Simulation summary

DFT (PBEsol) predicts that monoclinic Al₅As₄GaSb₂ [P2] has an E_form of -0.3 eV/atom. DFT-LDA gives tetragonal HfMn₂P₂ [I4/mmm] an E_form of -0.9 eV/atom.